| compound | symmetry | system | functional | remark | result |
|---|---|---|---|---|---|
| alpha-Al2O3 | R-3c | Nb on Al's site, charge -1, 3 unpaired electrons, no free-carrier scattering, 1e20 defects/cm³ | PBEsol (partly with r2SCAN force constants) + T-matrix and Boltzmann transport | the same calculation in r2SCAN missed its lab check on dopants that give free carriers; leaves out scattering by the defect's spin or reorientation | average inverse relaxation time for phonon-defect scattering at 2 THz (mass term only) 0.61 ns⁻¹; average inverse relaxation time for phonon-defect scattering at 3 THz (mass term only) 4.7 ns⁻¹; average inverse relaxation time for phonon-defect scattering at 4 THz (mass term only) 32 ns⁻¹; average inverse relaxation time for phonon-defect scattering at 6 THz (mass term only) 170 ns⁻¹; average inverse relaxation time for phonon-defect scattering at 8 THz (mass term only) 76 ns⁻¹; average inverse relaxation time for phonon-defect scattering at 12 THz (mass term only) 37 ns⁻¹ |
| c-In2O3 | - | Hf incorporated on the In sublattice, C2-symmetric In site, charge +1, no free-carrier scattering, 1e20 defects/cm³ | r2SCAN + T-matrix and Boltzmann transport | this method missed its lab check on dopants that give free carriers | average inverse relaxation time for phonon-defect scattering at 0.5 THz (mass term only) 0.0049 ns⁻¹; average inverse relaxation time for phonon-defect scattering at 1 THz (mass term only) 0.085 ns⁻¹; average inverse relaxation time for phonon-defect scattering at 1.5 THz (mass term only) 0.53 ns⁻¹; average inverse relaxation time for phonon-defect scattering at 2 THz (mass term only) 2.4 ns⁻¹; average inverse relaxation time for phonon-defect scattering at 3 THz (mass term only) 17 ns⁻¹; average inverse relaxation time for phonon-defect scattering at 4 THz (mass term only) 22 ns⁻¹ |
| zincblende GaSb | F-43m, no. 216 | P incorporated on the Sb sublattice, neutral, 1e20 defects/cm³ | PBEsol (partly with r2SCAN force constants) + T-matrix and Boltzmann transport | the same calculation in r2SCAN missed its lab check; the host's gap nearly or wholly closes in this functional | average inverse relaxation time for phonon-defect scattering at 0.5 THz (mass term only) 0.036 ns⁻¹; average inverse relaxation time for phonon-defect scattering at 1 THz (mass term only) 0.69 ns⁻¹; average inverse relaxation time for phonon-defect scattering at 1.5 THz (mass term only) 7.3 ns⁻¹; average inverse relaxation time for phonon-defect scattering at 2 THz (mass term only) 25 ns⁻¹; average inverse relaxation time for phonon-defect scattering at 3 THz (mass term only) 11 ns⁻¹ |
| cubic GaAs | - | Na incorporated on the Ga sublattice, charge -2, no free-carrier scattering, 1e20 defects/cm³ | PBEsol (partly with r2SCAN force constants) + T-matrix and Boltzmann transport | the same calculation in r2SCAN missed its lab check on dopants that give free carriers; rough, as an atom is too loosely held to be harmonic | average inverse relaxation time for phonon-defect scattering at 0.5 THz (mass term only) 0.0060 ns⁻¹; average inverse relaxation time for phonon-defect scattering at 1 THz (mass term only) 0.11 ns⁻¹; average inverse relaxation time for phonon-defect scattering at 1.5 THz (mass term only) 0.83 ns⁻¹; average inverse relaxation time for phonon-defect scattering at 2 THz (mass term only) 5.0 ns⁻¹; average inverse relaxation time for phonon-defect scattering at 3 THz (mass term only) 29 ns⁻¹; average inverse relaxation time for phonon-defect scattering at 4 THz (mass term only) 4.9 ns⁻¹ |
| zinc-blende InP | F-43m | Fe on In's site, neutral, 5 unpaired electrons, 1e20 defects/cm³ | HSE06 (partly with r2SCAN force constants) + T-matrix and Boltzmann transport | the same calculation in r2SCAN missed its lab check; leaves out scattering by the defect's spin or reorientation | average inverse relaxation time for phonon-defect scattering at 0.5 THz (mass term only) 0.012 ns⁻¹; average inverse relaxation time for phonon-defect scattering at 1 THz (mass term only) 0.22 ns⁻¹; average inverse relaxation time for phonon-defect scattering at 1.5 THz (mass term only) 1.6 ns⁻¹; average inverse relaxation time for phonon-defect scattering at 2 THz (mass term only) 9.4 ns⁻¹; average inverse relaxation time for phonon-defect scattering at 3 THz (mass term only) 57 ns⁻¹ |
| 4H-SiC | P63mc | Ge on Si's site, 4H polytype, hexagonal (h) Si site, neutral, 1e20 defects/cm³ | r2SCAN + T-matrix and Boltzmann transport | this method missed its lab check | average inverse relaxation time for phonon-defect scattering at 2 THz (mass term only) 0.20 ns⁻¹; average inverse relaxation time for phonon-defect scattering at 3 THz (mass term only) 1.3 ns⁻¹; average inverse relaxation time for phonon-defect scattering at 4 THz (mass term only) 5.7 ns⁻¹; average inverse relaxation time for phonon-defect scattering at 6 THz (mass term only) 100 ns⁻¹; average inverse relaxation time for phonon-defect scattering at 8 THz (mass term only) 120 ns⁻¹; average inverse relaxation time for phonon-defect scattering at 12 THz (mass term only) 56 ns⁻¹ |
| monoclinic ZrO2 | P2_1/c, no. 14 | Sn incorporated on the Zr sublattice, neutral, 1e20 defects/cm³ | r2SCAN + T-matrix and Boltzmann transport | this method missed its lab check; the host's anharmonic force constants fit less well than usual | average inverse relaxation time for phonon-defect scattering at 1.5 THz (mass term only) 0.051 ns⁻¹; average inverse relaxation time for phonon-defect scattering at 2 THz (mass term only) 0.18 ns⁻¹; average inverse relaxation time for phonon-defect scattering at 3 THz (mass term only) 1.7 ns⁻¹; average inverse relaxation time for phonon-defect scattering at 4 THz (mass term only) 6.2 ns⁻¹; average inverse relaxation time for phonon-defect scattering at 6 THz (mass term only) 7.0 ns⁻¹; average inverse relaxation time for phonon-defect scattering at 8 THz (mass term only) 7.6 ns⁻¹ |
| cubic BAs | - | Ge incorporated on the As sublattice, charge -1, no free-carrier scattering, 1e20 defects/cm³ | r2SCAN + T-matrix and Boltzmann transport | this method missed its lab check on dopants that give free carriers; the change in the bonds probably reaches beyond the atoms calculated | average inverse relaxation time for phonon-defect scattering at 1.5 THz (mass term only) 0.00022 ns⁻¹; average inverse relaxation time for phonon-defect scattering at 2 THz (mass term only) 0.00074 ns⁻¹; average inverse relaxation time for phonon-defect scattering at 3 THz (mass term only) 0.0047 ns⁻¹; average inverse relaxation time for phonon-defect scattering at 4 THz (mass term only) 0.027 ns⁻¹; average inverse relaxation time for phonon-defect scattering at 6 THz (mass term only) 0.20 ns⁻¹; average inverse relaxation time for phonon-defect scattering at 8 THz (mass term only) 0.27 ns⁻¹ |
| zincblende Ge0.5Si0.5 | - | vanadium incorporated on the Si sublattice, ordered model, charge -1, 2 unpaired electrons, no free-carrier scattering, 1e20 defects/cm³ | HSE06 (partly with r2SCAN force constants) + T-matrix and Boltzmann transport | the same calculation in r2SCAN missed its lab check on dopants that give free carriers; leaves out scattering by the defect's spin or reorientation; from a small supercell, whose images affect the defect strongly; the real, disordered material conducts heat much less well | average inverse relaxation time for phonon-defect scattering at 0.5 THz (mass term only) 0.00094 ns⁻¹; average inverse relaxation time for phonon-defect scattering at 1 THz (mass term only) 0.016 ns⁻¹; average inverse relaxation time for phonon-defect scattering at 1.5 THz (mass term only) 0.10 ns⁻¹; average inverse relaxation time for phonon-defect scattering at 2 THz (mass term only) 0.46 ns⁻¹; average inverse relaxation time for phonon-defect scattering at 3 THz (mass term only) 5.9 ns⁻¹; average inverse relaxation time for phonon-defect scattering at 4 THz (mass term only) 4.0 ns⁻¹ |
| wurtzite ZnO | - | Ca incorporated on the Zn sublattice, neutral, 1e20 defects/cm³ | HSE06 (partly with r2SCAN force constants) + T-matrix and Boltzmann transport | the same calculation in r2SCAN missed its lab check; the longest shear waves are probably too slow | average inverse relaxation time for phonon-defect scattering at 0.5 THz (mass term only) 0.0016 ns⁻¹; average inverse relaxation time for phonon-defect scattering at 1 THz (mass term only) 0.024 ns⁻¹ |
| ZB InAs | - | Li incorporated on the In sublattice, charge -2, no free-carrier scattering, 1e20 defects/cm³ | PBEsol (partly with r2SCAN force constants) + T-matrix and Boltzmann transport | the same calculation in r2SCAN missed its lab check on dopants that give free carriers; the change in the bonds probably reaches beyond the atoms calculated; the host's gap nearly or wholly closes in this functional | average inverse relaxation time for phonon-defect scattering at 0.5 THz (mass term only) 0.062 ns⁻¹; average inverse relaxation time for phonon-defect scattering at 1 THz (mass term only) 1.3 ns⁻¹; average inverse relaxation time for phonon-defect scattering at 1.5 THz (mass term only) 15 ns⁻¹; average inverse relaxation time for phonon-defect scattering at 2 THz (mass term only) 41 ns⁻¹ |
| diamond cubic Si | - | Nb at a substitutional site, charge -1, 2 unpaired electrons, no free-carrier scattering, 1e20 defects/cm³ | PBEsol (partly with r2SCAN force constants) + T-matrix and Boltzmann transport | the same calculation in r2SCAN missed its lab check on dopants that give free carriers; leaves out scattering by the defect's spin or reorientation; from a small supercell, whose images affect the defect strongly | average inverse relaxation time for phonon-defect scattering at 1 THz (mass term only) 0.20 ns⁻¹; average inverse relaxation time for phonon-defect scattering at 1.5 THz (mass term only) 1.4 ns⁻¹; average inverse relaxation time for phonon-defect scattering at 2 THz (mass term only) 7.4 ns⁻¹; average inverse relaxation time for phonon-defect scattering at 3 THz (mass term only) 160 ns⁻¹; average inverse relaxation time for phonon-defect scattering at 4 THz (mass term only) 54 ns⁻¹; average inverse relaxation time for phonon-defect scattering at 6 THz (mass term only) 42 ns⁻¹ |
| β-Si3N4 | - | O incorporated on the N sublattice, 2c (on the threefold axis) N site, charge +1, no free-carrier scattering, 1e20 defects/cm³ | r2SCAN + T-matrix and Boltzmann transport | this method missed its lab check on dopants that give free carriers; this method makes the pure crystal's conductivity far too high | average inverse relaxation time for phonon-defect scattering at 2 THz (mass term only) 0.00064 ns⁻¹; average inverse relaxation time for phonon-defect scattering at 3 THz (mass term only) 0.0044 ns⁻¹; average inverse relaxation time for phonon-defect scattering at 4 THz (mass term only) 0.0091 ns⁻¹; average inverse relaxation time for phonon-defect scattering at 6 THz (mass term only) 0.072 ns⁻¹; average inverse relaxation time for phonon-defect scattering at 8 THz (mass term only) 0.42 ns⁻¹; average inverse relaxation time for phonon-defect scattering at 12 THz (mass term only) 4.3 ns⁻¹ |
| GaInZnO4 | R3m, no. 160 | Fe incorporated on the In sublattice, ordered model, neutral, 5 unpaired electrons, 1e20 defects/cm³ | PBEsol (partly with r2SCAN force constants) + T-matrix and Boltzmann transport | the same calculation in r2SCAN missed its lab check; leaves out scattering by the defect's spin or reorientation; the real, disordered material conducts heat much less well | average inverse relaxation time for phonon-defect scattering at 0.5 THz (mass term only) 0.0043 ns⁻¹; average inverse relaxation time for phonon-defect scattering at 1 THz (mass term only) 0.065 ns⁻¹; average inverse relaxation time for phonon-defect scattering at 1.5 THz (mass term only) 0.35 ns⁻¹; average inverse relaxation time for phonon-defect scattering at 2 THz (mass term only) 0.81 ns⁻¹; average inverse relaxation time for phonon-defect scattering at 3 THz (mass term only) 11 ns⁻¹; average inverse relaxation time for phonon-defect scattering at 4 THz (mass term only) 17 ns⁻¹ |
| wurtzite AlN | - | Re incorporated on the Al sublattice, neutral, 1e20 defects/cm³ | PBEsol (partly with r2SCAN force constants) + T-matrix and Boltzmann transport | the same calculation in r2SCAN missed its lab check | average inverse relaxation time for phonon-defect scattering at 2 THz (mass term only) 9.5 ns⁻¹; average inverse relaxation time for phonon-defect scattering at 3 THz (mass term only) 210 ns⁻¹; average inverse relaxation time for phonon-defect scattering at 4 THz (mass term only) 410 ns⁻¹; average inverse relaxation time for phonon-defect scattering at 6 THz (mass term only) 72 ns⁻¹; average inverse relaxation time for phonon-defect scattering at 8 THz (mass term only) 65 ns⁻¹; average inverse relaxation time for phonon-defect scattering at 12 THz (mass term only) 72 ns⁻¹ |
| tetragonal rutile SnO2 | - | Hf incorporated on the Sn sublattice, neutral, 1e20 defects/cm³ | HSE06 (partly with r2SCAN force constants) + T-matrix and Boltzmann transport | the same calculation in r2SCAN missed its lab check | average inverse relaxation time for phonon-defect scattering at 1.5 THz (mass term only) 0.25 ns⁻¹; average inverse relaxation time for phonon-defect scattering at 2 THz (mass term only) 1.1 ns⁻¹; average inverse relaxation time for phonon-defect scattering at 3 THz (mass term only) 15 ns⁻¹; average inverse relaxation time for phonon-defect scattering at 4 THz (mass term only) 17 ns⁻¹; average inverse relaxation time for phonon-defect scattering at 6 THz (mass term only) 13 ns⁻¹; average inverse relaxation time for phonon-defect scattering at 8 THz (mass term only) 9.6 ns⁻¹ |
| β-Ga2O3 | - | Fe incorporated on the Ga sublattice, octahedral Ga site, charge +2, 3 unpaired electrons, no free-carrier scattering, 1e20 defects/cm³ | r2SCAN + T-matrix and Boltzmann transport | this method missed its lab check on dopants that give free carriers; leaves out scattering by the defect's spin or reorientation; the change in the bonds probably reaches beyond the atoms calculated | average inverse relaxation time for phonon-defect scattering at 1.5 THz (mass term only) 0.017 ns⁻¹; average inverse relaxation time for phonon-defect scattering at 2 THz (mass term only) 0.061 ns⁻¹; average inverse relaxation time for phonon-defect scattering at 3 THz (mass term only) 0.30 ns⁻¹; average inverse relaxation time for phonon-defect scattering at 4 THz (mass term only) 2.4 ns⁻¹; average inverse relaxation time for phonon-defect scattering at 6 THz (mass term only) 4.6 ns⁻¹ |
| MgO | Fm-3m, no. 225 | Fe incorporated on the Mg sublattice, charge +1, 5 unpaired electrons, no free-carrier scattering, 1e20 defects/cm³ | PBEsol (partly with r2SCAN force constants) + T-matrix and Boltzmann transport | the same calculation in r2SCAN missed its lab check on dopants that give free carriers; leaves out scattering by the defect's spin or reorientation | average inverse relaxation time for phonon-defect scattering at 2 THz (mass term only) 0.20 ns⁻¹; average inverse relaxation time for phonon-defect scattering at 3 THz (mass term only) 1.4 ns⁻¹; average inverse relaxation time for phonon-defect scattering at 4 THz (mass term only) 7.0 ns⁻¹; average inverse relaxation time for phonon-defect scattering at 6 THz (mass term only) 130 ns⁻¹; average inverse relaxation time for phonon-defect scattering at 8 THz (mass term only) 36 ns⁻¹; average inverse relaxation time for phonon-defect scattering at 12 THz (mass term only) 17 ns⁻¹ |
| C | Fd-3m | N on C's site, charge -1, no free-carrier scattering, 1e20 defects/cm³ | r2SCAN + T-matrix and Boltzmann transport | this method missed its lab check on dopants that give free carriers | average inverse relaxation time for phonon-defect scattering at 4 THz (mass term only) 0.0012 ns⁻¹; average inverse relaxation time for phonon-defect scattering at 6 THz (mass term only) 0.0063 ns⁻¹; average inverse relaxation time for phonon-defect scattering at 8 THz (mass term only) 0.022 ns⁻¹; average inverse relaxation time for phonon-defect scattering at 12 THz (mass term only) 0.14 ns⁻¹; average inverse relaxation time for phonon-defect scattering at 16 THz (mass term only) 0.82 ns⁻¹; average inverse relaxation time for phonon-defect scattering at 24 THz (mass term only) 2.8 ns⁻¹ |
| monoclinic HfO2 | P21/c | H on O's site, threefold O site, charge -1, H relaxed off the site, no free-carrier scattering, 1e20 defects/cm³ | r2SCAN + T-matrix and Boltzmann transport | this method missed its lab check on dopants that give free carriers; the change in the bonds probably reaches beyond the atoms calculated; the host's anharmonic force constants fit less well than usual | average inverse relaxation time for phonon-defect scattering at 1.5 THz (mass term only) 0.0082 ns⁻¹; average inverse relaxation time for phonon-defect scattering at 2 THz (mass term only) 0.023 ns⁻¹; average inverse relaxation time for phonon-defect scattering at 3 THz (mass term only) 0.10 ns⁻¹; average inverse relaxation time for phonon-defect scattering at 4 THz (mass term only) 0.52 ns⁻¹; average inverse relaxation time for phonon-defect scattering at 6 THz (mass term only) 6.9 ns⁻¹; average inverse relaxation time for phonon-defect scattering at 8 THz (mass term only) 27 ns⁻¹ |
| c-BP | - | Mo incorporated on the B sublattice, charge +1, 2 unpaired electrons, no free-carrier scattering, 1e20 defects/cm³ | PBEsol (partly with r2SCAN force constants) + T-matrix and Boltzmann transport | the same calculation in r2SCAN missed its lab check on dopants that give free carriers; leaves out scattering by the defect's spin or reorientation; from a small supercell, whose images affect the defect strongly | average inverse relaxation time for phonon-defect scattering at 1.5 THz (mass term only) 0.34 ns⁻¹; average inverse relaxation time for phonon-defect scattering at 2 THz (mass term only) 1.3 ns⁻¹; average inverse relaxation time for phonon-defect scattering at 3 THz (mass term only) 12 ns⁻¹; average inverse relaxation time for phonon-defect scattering at 4 THz (mass term only) 120 ns⁻¹; average inverse relaxation time for phonon-defect scattering at 6 THz (mass term only) 130 ns⁻¹; average inverse relaxation time for phonon-defect scattering at 8 THz (mass term only) 72 ns⁻¹ |
| AlSb | F-43m | Mg on Al's site, charge -1, no free-carrier scattering, 1e20 defects/cm³ | PBEsol (partly with r2SCAN force constants) + T-matrix and Boltzmann transport | the same calculation in r2SCAN missed its lab check on dopants that give free carriers | average inverse relaxation time for phonon-defect scattering at 0.5 THz (mass term only) 4.1e-05 ns⁻¹; average inverse relaxation time for phonon-defect scattering at 1 THz (mass term only) 0.00089 ns⁻¹; average inverse relaxation time for phonon-defect scattering at 1.5 THz (mass term only) 0.013 ns⁻¹; average inverse relaxation time for phonon-defect scattering at 2 THz (mass term only) 0.048 ns⁻¹; average inverse relaxation time for phonon-defect scattering at 3 THz (mass term only) 0.019 ns⁻¹ |
| cubic AlAs | - | Co incorporated on the Al sublattice, charge -1, 3 unpaired electrons, no free-carrier scattering, 1e20 defects/cm³ | PBEsol (partly with r2SCAN force constants) + T-matrix and Boltzmann transport | the same calculation in r2SCAN missed its lab check on dopants that give free carriers; leaves out scattering by the defect's spin or reorientation | average inverse relaxation time for phonon-defect scattering at 0.5 THz (mass term only) 0.0037 ns⁻¹; average inverse relaxation time for phonon-defect scattering at 1 THz (mass term only) 0.074 ns⁻¹; average inverse relaxation time for phonon-defect scattering at 1.5 THz (mass term only) 0.59 ns⁻¹; average inverse relaxation time for phonon-defect scattering at 2 THz (mass term only) 4.9 ns⁻¹; average inverse relaxation time for phonon-defect scattering at 3 THz (mass term only) 11 ns⁻¹; average inverse relaxation time for phonon-defect scattering at 4 THz (mass term only) 8.1 ns⁻¹ |
| wurtzite GaN | P63mc | Bi on Ga's site, neutral, 1e20 defects/cm³ | r2SCAN + T-matrix and Boltzmann transport | this method missed its lab check | average inverse relaxation time for phonon-defect scattering at 1 THz (mass term only) 0.21 ns⁻¹; average inverse relaxation time for phonon-defect scattering at 1.5 THz (mass term only) 1.4 ns⁻¹; average inverse relaxation time for phonon-defect scattering at 2 THz (mass term only) 6.7 ns⁻¹; average inverse relaxation time for phonon-defect scattering at 3 THz (mass term only) 140 ns⁻¹; average inverse relaxation time for phonon-defect scattering at 4 THz (mass term only) 69 ns⁻¹; average inverse relaxation time for phonon-defect scattering at 6 THz (mass term only) 34 ns⁻¹ |
| zinc-blende GaP | F-43m | Y on Ga's site, neutral, 1e20 defects/cm³ | HSE06 (partly with r2SCAN force constants) + T-matrix and Boltzmann transport | the same calculation in r2SCAN missed its lab check; from a small supercell, whose images affect the defect strongly | average inverse relaxation time for phonon-defect scattering at 0.5 THz (mass term only) 0.00068 ns⁻¹; average inverse relaxation time for phonon-defect scattering at 1 THz (mass term only) 0.013 ns⁻¹; average inverse relaxation time for phonon-defect scattering at 1.5 THz (mass term only) 0.087 ns⁻¹; average inverse relaxation time for phonon-defect scattering at 2 THz (mass term only) 0.47 ns⁻¹; average inverse relaxation time for phonon-defect scattering at 3 THz (mass term only) 7.6 ns⁻¹ |
| zinc-blende AlP | F-43m | F on P's site, charge +2, F relaxed off the site, no free-carrier scattering, 1e20 defects/cm³ | HSE06 (partly with r2SCAN force constants) + T-matrix and Boltzmann transport | the same calculation in r2SCAN missed its lab check on dopants that give free carriers | average inverse relaxation time for phonon-defect scattering at 1 THz (mass term only) 0.0065 ns⁻¹; average inverse relaxation time for phonon-defect scattering at 1.5 THz (mass term only) 0.035 ns⁻¹; average inverse relaxation time for phonon-defect scattering at 2 THz (mass term only) 0.12 ns⁻¹; average inverse relaxation time for phonon-defect scattering at 3 THz (mass term only) 0.84 ns⁻¹; average inverse relaxation time for phonon-defect scattering at 4 THz (mass term only) 4.1 ns⁻¹; average inverse relaxation time for phonon-defect scattering at 6 THz (mass term only) 9.4 ns⁻¹ |
| zincblende BN | - | F incorporated on the N sublattice, charge +2, no free-carrier scattering, 1e20 defects/cm³ | PBEsol (partly with r2SCAN force constants) + T-matrix and Boltzmann transport | the same calculation in r2SCAN missed its lab check on dopants that give free carriers | average inverse relaxation time for phonon-defect scattering at 3 THz (mass term only) 0.0037 ns⁻¹; average inverse relaxation time for phonon-defect scattering at 4 THz (mass term only) 0.012 ns⁻¹; average inverse relaxation time for phonon-defect scattering at 6 THz (mass term only) 0.069 ns⁻¹; average inverse relaxation time for phonon-defect scattering at 8 THz (mass term only) 0.25 ns⁻¹; average inverse relaxation time for phonon-defect scattering at 12 THz (mass term only) 2.1 ns⁻¹; average inverse relaxation time for phonon-defect scattering at 16 THz (mass term only) 9.2 ns⁻¹ |